Simulation summary

oxygen interstitial close to the amorphous ZrO2/amorphous SiO2 interface, 0.8 Å from interface 1 in a-ZrO2, bonded to 2 O for q = +2 and to 3 Zr for q = -2 by HSE06 (remark: one site in one model; its depth differs with its charge; this method missed its lab check) → isotropic O-17 hyperfine coupling of the atom with the most spin (charge state +1) -55.5 MHz
interstitial O near the interface of amorphous Al2O3 on bixbyite In2O3(001), 0.0 Å into the amorphous Al2O3 from interface 2, bonded to 1 Al + 1 In + 1 O at charge +2, bonded to 4 In at charge -2 by HSE06 (remark: one site in one model; the defect moves or rebonds away from this site; its depth differs with its charge; this method missed its lab check) → isotropic O-17 hyperfine coupling of the atom with the most spin (charge state -1) -51.3 MHz
substitutional Al on an In site near the amorphous Al2O3/amorphous In3GaZn2O8 interface, distance to interface 1 = 2.3 Å, in a-In3GaZn2O8, O coordination number 5 by HSE06 (remark: one site in one model; this method missed its lab check) → isotropic O-17 hyperfine coupling of the atom with the most spin (charge state +1) -70.0 MHz
oxygen interstitial close to the amorphous HfO2/amorphous Al2O3 interface, in amorphous HfO2, 3.1 Å away from interface 1, relaxed coordination 2 × Hf + 1 × O in charge state +2 and 3 × Hf in charge state -2 by HSE06 (remark: one site in one model; the defect moves or rebonds away from this site; this method missed its lab check) → isotropic O-17 hyperfine coupling of the atom with the most spin (charge state -1) -66.7 MHz
oxygen interstitial close to the amorphous HfO2/amorphous SiO2 interface, d = 1.3 Å into a-HfO2 (interface 1), coordination 3 Hf for charge +1 and 1 Hf + 1 Si for charge -2 by HSE06 (remark: one site in one model; its depth differs with its charge; this method missed its lab check) → isotropic O-17 hyperfine coupling of the atom with the most spin (charge state -1) -42.2 MHz
oxygen interstitial close to the amorphous HfO2/amorphous InGaZn4O7 interface, 5.1 Å deep in a-InGaZn4O7 from interface 2, coordination 2 Ga + 2 Zn (q = 0), 2 Ga + 2 Zn (q = -2) by HSE06 (remark: one site in one model; the defect moves or rebonds away from this site; this method missed its lab check) → isotropic O-17 hyperfine coupling of the atom with the most spin (charge state -1) -67.2 MHz
interstitial O near the interfaces of the Hf0.5Zr0.5O2/SiO2/Si(001) structure, 1.5 Å into the amorphous SiO2 from interface 3, the second interface of SiO2 with Hf0.5Zr0.5O2, bonded to 1 O + 1 Si at charge 0, bonded to 2 Si at charge -2 by HSE06 (remark: one site in one model; this method missed its lab check) → isotropic O-17 hyperfine coupling of the atom with the most spin (charge state -1) -72.9 MHz
Zn on Hf's site near the interface of amorphous HfO2 on amorphous InGaZnO4, 0.5 Å into the amorphous HfO2 from interface 2, at a site bonded to 8 O by HSE06 (remark: one site in one model; this method missed its lab check) → isotropic O-17 hyperfine coupling of the atom with the most spin (charge state -1) -71.0 MHz
substitutional Zn on an Al site near the amorphous Al2O3/amorphous InGaZnO4 interface, distance to interface 1 = 5.0 Å, in a-Al2O3, O coordination number 5 by HSE06 (remark: one site in one model; this method missed its lab check) → isotropic O-17 hyperfine coupling of the atom with the most spin (charge state +1) -22.2 MHz